Relaxed structures from a DFT study of Ti on Si's site at the Si core of the 30° Shockley partial in SiC (F-43m)

They can include metastable forms and reference structures, such as a clean host or a free molecule. Learned potentials proposed many of the starting structures, and made any amorphous part.

The defect in the dipole's cell (C288Si287Ti), relaxed in r2SCAN:
576
Lattice="16.4965 -15.1155 0.7512 15.6266 15.1155 -0.6638 0 0 12.3218" pbc="T T T"
C 9.611 7.223 -0.266
Si 20.339 5.35 -0.17
C 20.321 7.228 -0.174
Si 11.407 7.85 -0.183
Si 22.091 7.861 -0.23
C 11.429 9.745 -0.159
Si 13.272 2.824 -0.092
C 13.223 4.709 -0.141
C 18.571 4.715 -0.127
Si 15.003 5.337 -0.122
C 14.987 7.223 -0.13
Si 16.767 7.851 -0.128
C 16.773 9.737 -0.102
Si 13.224 10.37 -0.101
Si 18.549 10.363 -0.122
C 18.571 12.247 -0.07
Si 11.666 0.299 0.04
C 13.277 12.261 -0.029
Si 15.073 12.898 -0.014
C 9.973 -0.364 0.115
Si 9.987 -2.253 0.228
Si 20.614 -2.188 0.175
C 22.528 -5.332 0.319
Si 8.252 -4.815 0.365
Si 24.344 -4.707 0.421
C 8.273 -2.995 0.36
C 6.463 -5.391 0.452
C 24.433 -2.829 0.461
Si 4.707 -2.234 0.548
Si 26.192 -2.195 0.697
C 4.736 -0.337 0.659
Si 3.049 0.319 0.745
C 31.686 -0.322 0.846
Si 29.932 0.317 0.899
C 3.237 2.21 0.915
C 26.317 -0.294 0.963
Si 5.058 2.82 0.975
Si 26.525 2.893 1.133
C 5.098 4.713 1.059
C 24.753 2.343 1.247
C 26.544 4.765 1.167
Si 6.904 5.317 1.192
C 7.368 -0.502 1.259
C 8.785 2.144 1.318
C 10.526 4.698 1.332
Si 22.994 5.389 1.282
C 22.982 7.256 1.293
Si 8.716 7.857 1.256
Si 10.565 2.807 1.385
Si 21.268 2.85 1.395
C 15.902 4.711 1.426
C 21.234 4.732 1.361
Si 12.314 5.332 1.383
Si 17.676 5.34 1.414
C 12.306 7.222 1.37
C 17.657 7.224 1.407
Si 14.094 7.85 1.408
Si 19.432 7.852 1.378
C 14.109 9.74 1.438
C 19.431 9.732 1.399
C 23.1 -0.327 1.461
Si 19.595 0.322 1.544
C 14.179 2.194 1.471
C 19.513 2.207 1.459
Si 15.95 2.825 1.47
Si 15.895 10.369 1.45
C 15.938 12.259 1.513
Si 17.723 12.895 1.499
C 12.523 -0.326 1.618
C 17.84 -0.317 1.58
Si 9 0.268 1.571
Si 14.277 0.309 1.581
Si 24.735 0.522 1.582
C 14.402 -12.903 1.692
Si 16.186 -12.272 1.672
C 16.231 -10.382 1.731
Si 18.018 -9.755 1.743
Si 16.217 -4.719 1.738
C 16.167 -2.834 1.688
Si 12.607 -2.211 1.705
Si 17.934 -2.202 1.684
Si 12.69 -9.737 1.778
C 12.69 -7.857 1.796
C 18.032 -7.864 1.765
Si 14.464 -7.232 1.765
Si 19.82 -7.238 1.801
C 14.444 -5.348 1.752
C 19.812 -5.346 1.78
Si 10.886 -4.735 1.815
Si 21.602 -4.714 1.829
C 10.853 -2.853 1.78
C 21.566 -2.824 1.757
Si 7.358 -2.304 1.84
Si 23.362 -2.18 1.812
C 23.418 -7.889 1.923
Si 9.135 -7.247 1.895
C 9.123 -5.379 1.908
C 25.236 -5.361 1.992
Si 5.576 -4.763 2.008
C 5.59 -2.892 2.037
Si 27.037 -4.736 2.129
Si 5.798 0.274 2.115
C 27.101 -2.842 2.22
Si 28.902 -2.22 2.278
C 2.192 -0.325 2.279
Si 0.445 0.315 2.329
C 29.037 -0.323 2.421
Si 27.303 0.322 2.508
C 5.989 2.153 2.506
C 27.38 2.224 2.644
Si 25.66 5.385 2.729
Si 7.816 2.743 2.782
Si 23.891 2.945 2.816
C 7.814 4.661 2.769
C 23.876 4.798 2.81
Si 9.609 5.313 2.847
C 9.613 7.217 2.82
Si 22.094 7.868 2.849
C 22.164 2.22 2.928
C 13.219 4.705 2.94
Si 20.341 5.352 2.908
C 20.323 7.232 2.906
Si 11.407 7.848 2.9
C 11.428 9.744 2.927
Si 22.226 0.325 3.024
C 11.482 2.182 2.967
C 16.853 2.198 3.021
Si 13.265 2.818 2.991
Si 18.616 2.833 2.994
C 18.572 4.717 2.952
Si 15.002 5.335 2.959
C 14.988 7.223 2.951
Si 16.769 7.852 2.953
C 16.779 9.74 2.979
Si 13.222 10.369 2.983
Si 18.559 10.368 2.958
C 18.602 12.259 3.009
C 15.188 -0.321 3.125
C 20.486 -0.311 3.108
Si 11.583 0.301 3.132
Si 16.941 0.313 3.105
C 13.273 12.261 3.06
Si 15.065 12.897 3.071
C 17.06 -12.904 3.202
Si 18.856 -12.275 3.213
C 13.508 -2.841 3.244
C 18.854 -2.832 3.245
Si 15.267 -2.206 3.215
C 9.789 -0.344 3.216
Si 13.53 -12.266 3.252
C 13.567 -10.376 3.303
C 18.905 -10.383 3.284
Si 20.702 -9.763 3.339
Si 15.347 -9.749 3.281
C 15.354 -7.861 3.301
Si 11.801 -7.236 3.349
Si 17.135 -7.234 3.301
C 11.784 -5.358 3.34
C 17.12 -5.346 3.287
Si 13.55 -4.724 3.293
Si 18.902 -4.719 3.303
Si 9.943 -2.22 3.313
Si 20.631 -2.195 3.258
C 10.031 -7.867 3.408
C 20.722 -7.865 3.356
Si 22.518 -7.24 3.433
C 22.525 -5.331 3.401
C 24.341 -2.757 3.441
C 6.455 -5.373 3.533
Si 8.217 -4.736 3.452
Si 24.326 -4.687 3.481
C 8.179 -2.818 3.452
Si 4.769 -2.242 3.624
Si 26.19 -2.189 3.746
C 4.948 -0.349 3.715
Si 3.148 0.304 3.808
C 31.659 -0.323 3.933
C 26.421 -0.318 4.049
Si 29.911 0.318 3.991
Si 24.773 0.524 3.951
C 3.261 2.199 3.988
Si 5.073 2.81 4.048
C 5.104 4.709 4.132
Si 26.538 2.901 4.219
C 26.55 4.77 4.248
C 24.78 2.34 4.334
Si 6.907 5.317 4.268
Si 8.711 7.869 4.329
C 8.751 2.125 4.418
C 10.519 4.688 4.416
C 21.232 4.73 4.438
Si 22.991 5.391 4.368
C 22.981 7.257 4.372
C 14.181 2.194 4.549
C 19.51 2.206 4.537
Si 10.552 2.792 4.473
Si 15.95 2.826 4.549
Si 21.266 2.846 4.472
C 15.903 4.71 4.505
Si 12.312 5.326 4.466
Si 17.676 5.34 4.493
C 12.305 7.218 4.452
C 17.657 7.223 4.487
Si 14.094 7.848 4.489
Si 19.431 7.851 4.458
C 14.11 9.738 4.518
C 19.428 9.73 4.483
Si 15.896 10.368 4.53
C 23.193 -0.275 4.585
Si 14.28 0.308 4.642
Si 19.587 0.321 4.631
C 15.941 12.259 4.589
Si 17.726 12.896 4.571
C 12.53 -0.329 4.665
C 17.834 -0.317 4.661
C 14.396 -12.902 4.774
Si 16.181 -12.27 4.753
C 16.229 -10.38 4.812
Si 18.016 -9.751 4.824
C 18.032 -7.86 4.846
Si 14.465 -7.231 4.847
C 14.445 -5.347 4.835
Si 16.218 -4.719 4.819
C 10.853 -2.859 4.834
C 16.169 -2.834 4.768
C 21.573 -2.809 4.841
Si 12.606 -2.214 4.772
Si 17.937 -2.202 4.762
Si 8.927 0.26 4.823
Si 12.693 -9.734 4.86
C 12.691 -7.855 4.879
Si 19.821 -7.234 4.882
C 19.815 -5.341 4.861
Si 10.887 -4.739 4.882
Si 21.605 -4.704 4.91
Si 23.363 -2.141 4.884
C 23.418 -7.887 5.001
Si 9.135 -7.25 4.956
C 9.124 -5.383 4.953
C 25.223 -5.334 5.059
Si 5.573 -4.768 5.1
Si 7.336 -2.297 5.102
Si 27.028 -4.73 5.208
C 5.577 -2.901 5.15
C 27.066 -2.837 5.297
C 2.204 -0.323 5.323
Si 28.883 -2.211 5.36
Si 0.453 0.316 5.386
Si 5.721 0.291 5.368
C 29.009 -0.316 5.521
Si 27.253 0.336 5.605
C 5.956 2.178 5.604
C 7.34 -0.49 5.682
C 27.378 2.23 5.73
Si 25.655 5.389 5.809
Si 7.797 2.758 5.872
Si 23.894 2.909 5.885
C 7.808 4.671 5.85
C 23.879 4.78 5.885
Si 9.606 5.319 5.926
C 9.61 7.226 5.895
Si 22.091 7.861 5.93
C 11.499 2.183 6.046
C 22.157 2.231 6.004
C 13.224 4.708 6.021
C 18.57 4.716 6.032
Si 15.004 5.336 6.039
Si 20.338 5.352 5.986
C 14.988 7.222 6.031
C 20.32 7.229 5.984
Si 11.407 7.851 5.978
Si 16.768 7.85 6.033
C 11.427 9.746 6.003
Si 18.55 10.363 6.039
Si 22.251 0.349 6.089
C 16.85 2.198 6.101
Si 13.272 2.823 6.069
Si 18.613 2.833 6.072
C 16.774 9.736 6.06
Si 13.223 10.369 6.06
C 18.572 12.247 6.092
C 13.274 12.261 6.131
Si 15.072 12.898 6.147
C 15.17 -0.32 6.207
C 20.498 -0.301 6.172
Si 11.666 0.298 6.201
Si 16.931 0.312 6.185
C 17.064 -12.904 6.276
Si 13.528 -12.266 6.336
Si 18.861 -12.275 6.288
C 13.497 -2.837 6.324
C 18.852 -2.829 6.322
Si 15.26 -2.205 6.293
Si 20.627 -2.186 6.333
C 9.973 -0.364 6.275
C 13.567 -10.376 6.384
C 18.907 -10.384 6.359
Si 20.704 -9.767 6.416
Si 15.346 -9.749 6.362
C 15.355 -7.861 6.382
C 20.722 -7.868 6.435
Si 11.797 -7.231 6.429
Si 17.136 -7.234 6.382
C 11.775 -5.351 6.421
C 17.121 -5.346 6.367
Si 13.545 -4.721 6.373
Si 18.901 -4.717 6.383
Si 9.987 -2.253 6.389
C 10.022 -7.853 6.489
Si 22.517 -7.241 6.513
C 22.52 -5.332 6.482
Si 8.252 -4.815 6.526
C 8.273 -2.995 6.521
C 24.318 -2.756 6.505
C 6.463 -5.391 6.612
Si 24.315 -4.68 6.559
Si 4.708 -2.234 6.709
Si 26.15 -2.174 6.826
C 4.736 -0.337 6.82
Si 3.05 0.319 6.906
C 31.685 -0.321 7.007
C 26.307 -0.285 7.116
Si 29.93 0.317 7.06
C 3.237 2.211 7.075
Si 5.059 2.821 7.136
C 5.098 4.713 7.22
Si 26.523 2.896 7.294
C 26.545 4.767 7.327
C 7.368 -0.502 7.42
C 24.751 2.352 7.408
Si 6.904 5.318 7.352
Si 22.992 5.393 7.441
Si 8.71 7.869 7.408
C 8.785 2.144 7.479
Si 10.566 2.808 7.546
Si 21.262 2.862 7.544
C 10.526 4.699 7.492
C 21.231 4.74 7.515
Si 12.315 5.332 7.544
C 12.307 7.223 7.531
C 22.982 7.259 7.453
Si 19.432 7.852 7.538
C 23.082 -0.296 7.638
C 14.179 2.194 7.632
C 19.51 2.21 7.615
Si 15.95 2.825 7.631
C 15.903 4.71 7.587
Si 17.677 5.34 7.574
C 17.658 7.224 7.568
Si 14.094 7.85 7.569
C 14.109 9.74 7.598
C 19.431 9.732 7.56
Si 15.895 10.369 7.611
C 17.836 -0.316 7.736
Si 9.001 0.268 7.731
Si 14.277 0.309 7.741
Si 19.59 0.325 7.699
Si 24.728 0.532 7.738
C 15.938 12.259 7.673
Si 17.723 12.895 7.659
Si 16.186 -12.272 7.833
C 16.164 -2.834 7.843
Si 17.93 -2.202 7.836
C 12.523 -0.326 7.779
C 14.402 -12.902 7.853
C 16.231 -10.382 7.892
Si 18.018 -9.755 7.904
Si 12.69 -9.736 7.939
C 18.031 -7.864 7.926
Si 14.464 -7.232 7.926
C 14.444 -5.348 7.912
C 19.809 -5.345 7.942
Si 16.217 -4.719 7.898
C 10.853 -2.853 7.941
C 21.548 -2.818 7.918
Si 12.607 -2.211 7.865
Si 23.321 -2.145 7.949
C 12.69 -7.856 7.957
Si 19.819 -7.238 7.962
Si 10.887 -4.735 7.976
Si 21.596 -4.709 7.99
Si 7.359 -2.304 8.002
C 23.416 -7.887 8.082
Si 9.135 -7.246 8.055
C 9.124 -5.378 8.069
C 25.222 -5.334 8.135
Si 5.576 -4.763 8.169
C 5.59 -2.892 8.198
Si 27.028 -4.728 8.283
Si 5.798 0.274 8.276
C 27.073 -2.833 8.36
Si 28.891 -2.216 8.43
C 2.191 -0.326 8.44
Si 0.444 0.315 8.49
C 29.031 -0.321 8.58
Si 27.297 0.325 8.666
C 5.989 2.153 8.666
C 27.378 2.226 8.804
Si 7.817 2.744 8.942
C 7.814 4.663 8.929
Si 25.661 5.389 8.89
Si 23.886 2.958 8.974
C 23.875 4.808 8.97
Si 9.608 5.318 9.005
C 9.611 7.224 8.974
Si 22.094 7.869 9.01
C 11.482 2.182 9.128
C 22.149 2.255 9.076
C 13.22 4.705 9.101
C 18.573 4.717 9.113
Si 15.003 5.335 9.12
Si 20.341 5.354 9.068
C 14.989 7.223 9.111
C 20.323 7.233 9.067
Si 11.406 7.852 9.057
Si 16.77 7.852 9.113
C 11.425 9.749 9.081
C 16.779 9.74 9.139
Si 13.22 10.371 9.14
Si 18.56 10.367 9.119
Si 22.2 0.373 9.167
C 16.854 2.198 9.182
Si 13.265 2.818 9.152
Si 18.616 2.834 9.153
C 13.267 12.263 9.213
C 18.602 12.259 9.17
Si 15.062 12.897 9.228
C 15.188 -0.321 9.286
C 20.473 -0.301 9.263
Si 11.584 0.301 9.294
Si 16.941 0.313 9.265
C 17.06 -12.904 9.363
Si 13.53 -12.265 9.412
Si 18.856 -12.275 9.374
C 18.905 -10.384 9.445
Si 15.346 -9.749 9.441
C 17.117 -5.347 9.448
C 13.508 -2.841 9.405
C 18.833 -2.829 9.396
Si 15.268 -2.206 9.374
Si 20.604 -2.188 9.408
C 9.79 -0.344 9.376
C 13.567 -10.376 9.463
Si 20.701 -9.764 9.5
C 15.353 -7.861 9.462
C 20.72 -7.867 9.517
Si 11.802 -7.234 9.509
Si 17.134 -7.235 9.462
C 11.785 -5.357 9.501
Si 13.551 -4.723 9.454
Si 18.896 -4.718 9.463
C 24.355 -2.759 9.534
Si 9.943 -2.22 9.474
C 10.032 -7.864 9.569
Si 22.516 -7.242 9.594
C 22.519 -5.333 9.56
Si 8.217 -4.735 9.613
Si 24.315 -4.685 9.641
C 8.179 -2.818 9.613
C 6.455 -5.373 9.694
Si 4.769 -2.243 9.785
Si 26.193 -2.182 9.91
C 4.948 -0.349 9.876
Si 3.148 0.303 9.969
C 31.657 -0.322 10.093
Si 24.773 0.546 10.091
C 3.261 2.198 10.149
C 26.414 -0.312 10.213
Si 29.909 0.318 10.151
Si 5.073 2.809 10.209
C 5.104 4.708 10.293
Si 26.54 2.907 10.379
C 26.552 4.775 10.409
Si 6.907 5.317 10.429
C 24.784 2.356 10.49
Si 22.992 5.394 10.53
C 22.982 7.259 10.534
Si 8.712 7.868 10.487
C 8.751 2.125 10.578
Si 10.552 2.794 10.633
Si 21.263 2.856 10.633
C 10.519 4.69 10.574
C 21.232 4.736 10.602
Si 12.311 5.328 10.625
C 12.304 7.22 10.61
C 17.657 7.223 10.649
Si 14.093 7.849 10.649
Si 19.431 7.85 10.62
C 19.428 9.729 10.644
C 23.157 -0.162 10.69
C 14.182 2.194 10.71
C 19.509 2.209 10.7
Si 15.951 2.825 10.71
C 15.904 4.71 10.667
Si 17.677 5.34 10.655
C 14.109 9.739 10.676
Si 15.895 10.369 10.689
C 15.939 12.259 10.747
Si 17.725 12.896 10.73
C 12.531 -0.329 10.827
C 17.832 -0.317 10.824
Si 14.281 0.308 10.803
Si 19.582 0.324 10.79
C 14.394 -12.902 10.935
Si 16.18 -12.271 10.914
C 16.166 -2.834 10.93
Si 12.608 -2.213 10.933
Si 17.932 -2.202 10.922
C 16.228 -10.381 10.973
Si 18.014 -9.753 10.984
Si 12.694 -9.732 11.021
C 12.692 -7.853 11.04
C 18.028 -7.864 11.006
Si 14.465 -7.23 11.008
Si 19.817 -7.241 11.043
C 19.806 -5.352 11.023
C 14.444 -5.347 10.996
Si 10.888 -4.738 11.043
Si 16.217 -4.719 10.98
C 10.854 -2.858 10.996
C 21.475 -2.834 10.977
Si 8.928 0.261 10.984
Si 9.135 -7.248 11.117
C 9.125 -5.383 11.115
Si 21.595 -4.713 11.068
Ti 23.369 -2.112 11.122
C 23.418 -7.888 11.161
C 25.226 -5.337 11.217
Si 5.573 -4.768 11.261
C 5.577 -2.901 11.311
Si 7.336 -2.297 11.263
Si 27.031 -4.729 11.367
C 27.077 -2.836 11.457
Si 28.888 -2.211 11.519
C 2.204 -0.323 11.484
Si 0.452 0.315 11.546
Si 5.72 0.291 11.529
C 29.009 -0.316 11.682
C 7.34 -0.49 11.843
Si 27.252 0.334 11.769
C 5.956 2.177 11.765
C 27.377 2.229 11.89
Si 7.797 2.758 12.033
Si 23.896 2.908 12.046
C 7.808 4.67 12.011
C 23.88 4.78 12.047
Si 25.656 5.389 11.97
Si 9.606 5.318 12.086
Si 22.243 0.355 12.246
C 11.499 2.184 12.206
C 22.156 2.236 12.171
Si 18.615 2.832 12.237
C 20.494 -0.301 12.335
Si 16.932 0.312 12.349
C 16.851 2.197 12.264
C 17.063 -12.904 12.437
Si 18.86 -12.276 12.449
C 15.172 -0.32 12.37
Si 13.528 -12.267 12.497
C 13.567 -10.377 12.545
C 18.907 -10.385 12.52
Si 15.346 -9.75 12.523
C 15.354 -7.862 12.543
Si 17.135 -7.235 12.543
C 17.119 -5.347 12.529
Si 13.545 -4.721 12.535
Si 18.899 -4.72 12.545
C 13.498 -2.836 12.487
C 18.842 -2.831 12.492
Si 15.261 -2.205 12.457
Si 20.704 -9.768 12.577
C 10.022 -7.853 12.65
C 20.723 -7.87 12.596
Si 11.797 -7.231 12.591
C 11.775 -5.351 12.583
Si 22.518 -7.242 12.674
